perovskite superlattice with SrTiO₃ and BaZrO₃ layered parallel to the (111) plane, 2/2 periodicity in cation planes, stress-free cell, space group P1, pseudocubic frame with a ≤ b ≤ c by GGA-PBEsol (remark: not checked against measurements; functionals disagree on how polar it is; the cell is polar, so this may be a frozen ferroelectric's response; omits the quantum motion that keeps real SrTiO3 non-polar) => ionic dipole moment per unit volume from formal charges 6.7 μC/cm²
(Na, Nb) co-substituted perovskite CaTiO₃ (2 Na on Ca sites and 2 Nb on Ti sites per 8 formula units), one quasirandom arrangement, vanishing stress tensor, sp. gr. P1, pseudocubic directions labeled so that a ≤ b ≤ c by r2SCAN+rVV10 (remark: not checked against measurements; the perovskite cell's tilts and polarity may come from its cation order; the cell is polar, so this may be a frozen ferroelectric's response; includes local shifts around the defects) => ionic dipole moment per unit volume from formal charges 17.0 μC/cm²
anatase-type TiO₂ with Ti-site co-doping by 1 B and 1 Ta per 16 formula units, most stable of the configurations tested, unstressed, P1 space group, axes in the ideal anatase setting with a ≤ b by r2SCAN+rVV10 (remark: not checked against measurements; the cell is polar, so this may be a frozen ferroelectric's response; includes local shifts around the defects) => ionic dipole moment per unit volume from formal charges 11.0 μC/cm²
(Mg, La) co-substituted perovskite BaTiO₃ (1 Mg on Ti sites and 2 La on Ba sites per 8 formula units), zero-stress geometry with Cm symmetry, lowest-energy atomic arrangement found, axes chosen so that apc ≤ bpc ≤ cpc by r2SCAN+rVV10 (remark: not checked against measurements; functionals disagree on whether it's polar; the cell is polar, so this may be a frozen ferroelectric's response; includes local shifts around the defects) => ionic dipole moment per unit volume from formal charges 18.5 μC/cm²
perovskite BaTiO₃ with 1 Zn and 2 Ta both substituting for Ti per 8 formula units, zero-stress geometry with Cm symmetry, lowest-energy atomic arrangement found, axes chosen so that apc ≤ bpc ≤ cpc by r2SCAN+rVV10 (remark: not checked against measurements; the cell is polar, so this may be a frozen ferroelectric's response; includes local shifts around the defects) => ionic dipole moment per unit volume from formal charges 15.3 μC/cm²